| crystal | symmetry | functional | remark | result |
|---|---|---|---|---|
| orthorhombic RuAu₅ | Cmmm | r2SCAN | - | density of states within about 0.2 eV of the Fermi level 0.585 states/eV per atom; spin polarisation near the Fermi level -53.46 %; largest spin moment on one atom 1.986 μB |
| hexagonal Zr₃AgAl₃Si₂ | P6̄2m | r2SCAN | doubtful | resistivity from phonons at 300 K (in the basal plane) 258.2 μΩ cm; resistivity from phonons at 300 K (along c) 221.6 μΩ cm; electron-phonon coupling constant λ 1.161; electrons' mean free path at 300 K 2.067 nm |